compound  symmetry  system  theory  remark  result
Ge  #227  uniaxial tension along [100] superimposed on a constant hydrostatic pressure of 4 GPa, other stress components relaxed, stress and strain relative to the hydrostatic state  r2SCAN  -  min. phonon freq. (22.5% tensile strain, small-supercell q-points, excl. Γ acoustic modes, imaginary if < 0) 1.64 THz
TiSi$_2$  #70  C54-type structure, setting with b < a < c, sheared along [0-11] on the (011) plane, remaining stresses relaxed to zero  r2SCAN  -  frequency of the softest non-translational phonon mode in a small supercell under 21% shear strain (negative values denote imaginary modes) 1.27 THz
La2O3  P-3m1  A-type structure, in shear on (0001) along [-12-10], other stresses relaxed  r2SCAN  the structure may change to another form before the highest stress; the indices depend on the axes' setting, which may be turned 180° about c from the usual one  frequency of the softest non-translational phonon mode in a small supercell under 38.5% shear strain (negative values denote imaginary modes) 1.07 THz
Si  #227  tensile axis ∥ [211], all other σ$_{ij}$ = 0  r2SCAN  -  min. phonon freq. (17.5% tensile strain, small-supercell q-points, excl. Γ acoustic modes, imaginary if < 0) 3.89 THz
GaAs  #216  [110] compression with full transverse and shear relaxation  r2SCAN  -  frequency of the softest non-translational phonon mode in a small supercell under 10% compressive strain (negative values denote imaginary modes) 1.82 THz; frequency of the softest non-translational phonon mode in a small supercell under 14% compressive strain (negative values denote imaginary modes) 1.17 THz
Al  Fm-3m  under a constant hydrostatic pressure of 4 GPa, in shear on (111) along [11-2], other stresses relaxed, stress and strain counted from the hydrostatic state  r2SCAN  -  frequency of the softest non-translational phonon mode in a small supercell under 10.5% shear strain (negative values denote imaginary modes) 2.89 THz; frequency of the softest non-translational phonon mode in a small supercell under 14% shear strain (negative values denote imaginary modes) 1.53 THz
CoSi$_2$  #225  fluorite-type structure, in uniaxial strain normal to (110), lateral lattice held  r2SCAN  -  min. phonon freq. (12% tensile strain, small-supercell q-points, excl. Γ acoustic modes, imaginary if < 0) 1.41 THz
Mo  #229  shear plane (112), shear direction [-1-11], constant isotropic confining pressure 4 GPa, all other stresses relaxed, stress and strain zeroed after pressurization  r2SCAN  -  frequency of the softest non-translational phonon mode in a small supercell under 17.5% shear strain (negative values denote imaginary modes) 2.51 THz
Pd  #225  (111)[1-10] shear loading, all other σ$_{ij}$ = 0  r2SCAN  a lower, probably false magnetic state was set aside  frequency of the softest non-translational phonon mode in a small supercell under 15.8% shear strain (negative values denote imaginary modes) 1.67 THz
WSi$_2$  #139  C11b structure, uniaxial [100] tension superimposed on a constant hydrostatic tensile stress of 2 GPa, other stress components relaxed, stress and strain relative to the hydrostatic state  r2SCAN  -  min. phonon freq. (10% tensile strain, small-supercell q-points, excl. Γ acoustic modes, imaginary if < 0) 2.46 THz; min. phonon freq. (12.5% tensile strain, small-supercell q-points, excl. Γ acoustic modes, imaginary if < 0) 1.40 THz
Ru  P63/mmc  in shear on (11-22) along [11-2-3], other stresses relaxed  r2SCAN  -  frequency of the softest non-translational phonon mode in a small supercell under 14% shear strain (negative values denote imaginary modes) 2.37 THz